At the r²SCAN + transition-state theory with a kT/h prefactor level, a dangling bond on a Si atom with two Si-Ge bonds and one Si-Si bond near the interface of a HfO2/SiO2 gate stack on Si0.75Ge0.25(001) pseudomorphically strained to Si (0.6 Å into the Si0.75Ge0.25 from interface 4, the lower (001) face of Si0.75Ge0.25 against SiO2, total charge 0, reaction: Si-H + HF → Si-F + H2) (remark: one path at one site in one model; the products have a lower arrangement; not checked against measurements) shows a log10 kr (s⁻¹, ZPE-corrected, T = 125 °C) of -10.9 and a log10 kr (s⁻¹, ZPE-corrected, T = 400 °C) of -0.9. According to RPBE + transition-state theory with a kT/h prefactor, an O₂Si-back-bonded Si dangling bond near the SiO2/Si(110) interface (1.4 Å into the amorphous SiO2 from interface 1, total charge 0, reaction: Si• + H2O → Si-OH + H) (remark: one path at one site in one model; the released atom ends up bonded, not free; an end point may not be fully relaxed; more than one step, with one saddle converged; not checked against measurements) has a log10 kr (s⁻¹, ZPE-corrected, T = 125 °C) of 1.2 and a log10 kr (s⁻¹, ZPE-corrected, T = 400 °C) of 6.2.